Computed values

Formula, Space group, Functional, Result
V3CoNi2Si3, Pnma, r2SCAN, compression modulus 174 GPa
Mo5P3, I4/mcm, "the learned potential PET-MAD, at its own relaxed structure and not DFT's", equilibrium volume predicted by a machine-learned interatomic potential 13.95 A^3/atom; MLIP formation energy (MLIP-relaxed structures) -0.367 eV per atom; MLIP energy above competing phases (MLIP-relaxed structures) 157 meV atom⁻¹
Mg2Cd5FeSn4O16, P1, r²SCAN+U, compression modulus 143 GPa
CuAlSnF7, P212121, r²SCAN+rVV10, density ρ 4.28 g/cc; decomposition energy ΔE_d (compound minus competing phases) 129 meV atom⁻¹; crystal binding energy relative to isolated atoms 4.54 eV per atom
LaScHfO5, P2_12_12_1, r2SCAN, density ρ 7.04 g/cc; decomposition energy ΔE_d (compound minus competing phases) 36 meV atom⁻¹; crystal binding energy relative to isolated atoms 7.38 eV per atom
Si2O3NH, P2_1, r²SCAN+rVV10, modulus of rigidity (G) 45 GPa; Young's modulus of elasticity 88 GPa
AcPdO3, Pnma, r2SCAN, magnetic moment per atom 0.0 μ_B/atom
PdHf2O5, C2, r2SCAN, ΔE_f -2.9 eV per atom